Simulation summary

Ag$_{4}$Cl$_{6}$Pb in Cm by r2SCAN+rVV10 → NN Ag–Cl separation 2.51 Å, NN Pb–Cl separation 2.86 Å
C$_{13}$H$_{11}$NO$_{5}$ in P$\bar{1}$ by r2SCAN+rVV10 → cell volume per atom 9.4 Å³ per atom
Ni$_{4}$Ti$_{11}$ in P4$_{2}$/mnm by DFT (r2SCAN) → per-atom electron population of the occupied Ti(3d) states 3.0, barycentre of the filled part of the Ti 3d band referenced to the Fermi energy -1.39 eV, per-atom electron population of the occupied Ni(3d) states 8.8, barycentre of the filled part of the Ni 3d band referenced to the Fermi energy -2.36 eV
Mo$_{2}$O$_{11}$Se$_{2}$Sr in P$\bar{1}$ by r2SCAN+SOC → r²SCAN bandgap including SOC 2.75 eV
F$_{6}$O$_{2}$Rb$_{2}$ in P1 by DFT (r2SCAN) → conduction-band effective mass at 17° from the normal to the (001) plane 2.0 mₑ, conduction-band effective mass at 18° to the b direction 9.3 mₑ, electron effective mass m$_{e}$* at 3° from a 23 mₑ
H$_{4}$Na$_{2}$O$_{7}$Te$_{2}$ in P$\bar{1}$ by DFT (r2SCAN) → per-atom electron population of the occupied H(1s) states 0.4, occupied H 1s band centre relative to the VBM -6.78 eV, per-atom electron population of the occupied Te(5s) states 1.3, occupied Te 5s band centre relative to the VBM -8.02 eV, per-atom electron population of the occupied Te(5p) states 2.0, occupied Te 5p band centre relative to the VBM -3.82 eV
MoTa$_{2}$Ti$_{4}$ in P$\bar{1}$ by DFT (r2SCAN) → product of resistivity and electron mean free path along the least favourable axis 12.8 ×10⁻¹⁶ Ω m²
Ag$_{3}$Mg$_{4}$Ni in P4/mmm by DFT (r2SCAN) → plasma frequency ω$_{p}$ 7.10 eV, rms electron group velocity at E$_{F}$ 9.55 ×10⁵ m/s, figure of merit ρ$_{0λ}$ 9.79 ×10⁻¹⁶ Ω m², minimum plasma frequency 6.56 eV, largest intraband plasma frequency 7.35 eV, resistivity × MFP along the best axis 9.13 ×10⁻¹⁶ Ω m²
IrSiV$_{6}$ in Pm$\bar{3}$ by DFT (r2SCAN) → average Bader volume per V atom 10.8 Å3, average Bader volume per Ir atom 22.2 Å3, average Bader volume per Si atom 17.9 Å3
CaScPd6 in P4/mmm by DFT (r2SCAN) → shear modulus G 41.3 GPa, Young's modulus of elasticity 112 GPa, Poisson's ratio ν 0.35, crystal density 9.15 g/cm^3, inverse volume compressibility 127 GPa, elastic anisotropy (universal index) 1.7
Hg$_{4}$SSe$_{3}$ in Pmn2$_{1}$ by hybrid DFT (HSE06) → calculated E$_{g}$ 0.00 eV
KLaO$_{4}$Zr in P$\bar{4}$2$_{1}$m by DFT (r2SCAN) → ΔE$_{f}$ -3.32 eV/atom
TaNb14Zn in P4/mmm by DFT (r2SCAN) → density of states at the Fermi level 1.11 per eV per atom
C₄H₁₂N₂O₈SeU in C2/m by r2SCAN+rVV10 shifted to the HSE06 gap → static refractive index n(0) 1.66, high-frequency relative permittivity 2.75, RI at 589 nm 1.68, double refraction at long wavelengths 0.055, birefringence (λ = 589 nm) 0.067, ν$_{d}$ 37
At$_{6}$Fr$_{2}$KY in Fm$\bar{3}$m by r2SCAN+SOC → spin splitting ΔE$_{VB}$ 0.00 meV, VB spin-splitting coefficient α 0.00 eV Å, conduction-band spin splitting 0.00 meV, SOC-induced spin-splitting parameter α (conduction band) 0.00 eV Å
Hf3Ir2Sn3 in P-62m by DFT (r2SCAN) → Hf 5d partial density of states at the Fermi level per eV per Hf atom 0.62, Ir 5d partial density of states at the Fermi level per eV per Ir atom 0.47, Sn 5s partial density of states at the Fermi level per eV per Sn atom 0.051, Sn 5p partial density of states at the Fermi level per eV per Sn atom 0.23
Y6PtAg5 in Cmmm by DFT (r2SCAN) → average Bader volume per Y atom 16.7 Å3, average Bader volume per Pt atom 33.3 Å3, average Bader volume per Ag atom 29.2 Å3
Al$_{2}$Br$_{8}$InTl in R$\bar{3}$ by r2SCAN+rVV10 → ΔE$_{hull}$ 15 meV atom⁻¹, cohesive energy (E$_{coh}$) 3.18 eV/atom, crystal density 4.24 g/cm^3, formation energy with SOC -1.127 eV/atom
C$_{5}$Fe$_{2}$U$_{3}$ in I4/mmm by DFT (r2SCAN) → product of resistivity and electron mean free path along the least favourable axis 44.0 ×10⁻¹⁶ Ω m², spin polarisation of the current 41 %
CoInPdZr in F$\bar{4}$3m by DFT (r2SCAN) → NN Co–In separation 2.80 Å, NN Pd–In separation 2.80 Å, NN Zr–Co separation 2.80 Å
BiLa$_{3}$NTe in P2$_{1}$/m by r2SCAN+rVV10 → absorption cross section per unit volume of a small sphere in water from 400 to 700 nm 11 μm²/μm³, absorption cross section per unit volume of a small sphere in water from 700 to 1350 nm 6.2 μm²/μm³
Fe$_{2}$(C$_{2}$O$_{4}$)(HPO$_{4}$)$_{2}$·4H$_{2}$O in P2$_{1}$/c by r2SCAN+U+rVV10 → Néel temperature 17 K, T$_{MFA}$ 59 K, Weiss temperature -70 K
B$_{6}$Co$_{21}$W$_{2}$ in Fm$\bar{3}$m by DFT (r2SCAN) → reflectance (λ = 450 nm) 55 %, reflectance (λ = 550 nm) 57 %, reflectance (λ = 633 nm) 60 %, reflectance (λ = 650 nm) 60 %
CrFeRbS$_{3}$ in P2$_{1}$/m by DFT (r2SCAN) → density of states at the Fermi level 0.13 per eV per atom